| Compound | Symmetry | Method | Remark | Result |
|---|---|---|---|---|
| ZrIrP | Pnma | PET-OMat-S (machine-learned potential) | - | GH 92.87 GPa; E_Hill 243.1 GPa; polycrystalline Poisson's ratio ν (Hill average) 0.309; polycrystalline longitudinal elastic wave velocity vl 5.477 km s⁻¹; transverse sound velocity vt of the polycrystalline aggregate 2.882 km s⁻¹; Debye temperature (elastic) 384.3 K |
| Ca3PCl3 perovskite | - | vdW-DF2 | - | GH 26.63 GPa; E_Hill 65.47 GPa; stiffness matrix element C11 91.66 GPa; stiffness matrix element C12 14.66 GPa; stiffness matrix element C44 20.72 GPa; polycrystalline Poisson's ratio ν (Hill average) 0.229 |
| K2AgAuS2 | C2/m | PET-OMat-S+D3(BJ) (machine-learned potential) | - | GH 10.67 GPa; E_Hill 27.51 GPa; polycrystalline Poisson's ratio ν (Hill average) 0.290; polycrystalline longitudinal elastic wave velocity vl 2.744 km s⁻¹; transverse sound velocity vt of the polycrystalline aggregate 1.493 km s⁻¹; Debye temperature (elastic) 167.7 K |
| Pt5Al | P-62m | PET-OMat-S (machine-learned potential) | - | GH 18.96 GPa; E_Hill 55.30 GPa; stiffness matrix element C11 268.4 GPa; stiffness matrix element C12 240.5 GPa; stiffness matrix element C13 171.5 GPa; stiffness matrix element C33 293.1 GPa |
| V4Mn7NiGa4 | P-43m | SevenNet-0 (machine-learned potential) | - | GH 35.80 GPa; E_Hill 100.1 GPa; highest phonon frequency at q = 0 for the cell used in the calculation 257.7 1/cm; formation energy referenced to the Fm-3m phases of VMn2Ga and VNi2Ga -15.22 meV atom⁻¹; polycrystalline Poisson's ratio ν (Hill average) 0.398; polycrystalline longitudinal elastic wave velocity vl 5.189 km s⁻¹ |
| Zn3Se2Te | I-4m2 | Stillinger-Weber (force field) | - | GH 31.08 GPa; E_Hill 81.80 GPa; stiffness matrix element C11 132.2 GPa; stiffness matrix element C12 45.40 GPa; stiffness matrix element C13 54.66 GPa; stiffness matrix element C33 97.09 GPa |
| FeRh5Pt4 | P4/mmm | PET-OMat-S (machine-learned potential) | not the ground state | GH 94.92 GPa; E_Hill 244.8 GPa; stiffness matrix element C11 318.6 GPa; stiffness matrix element C12 90.28 GPa; stiffness matrix element C13 158.1 GPa; stiffness matrix element C33 302.0 GPa |
| HfZrSe10 | Amm2 | SevenNet-l3i5+D3(BJ) (machine-learned potential) | - | GH 7.68 GPa; E_Hill 21.07 GPa; highest phonon frequency at q = 0 for the cell used in the calculation 269.3 1/cm; formation energy referenced to the Cmcm phases of ZrSe5 and HfSe5 0.277 meV atom⁻¹; polycrystalline Poisson's ratio ν (Hill average) 0.371 |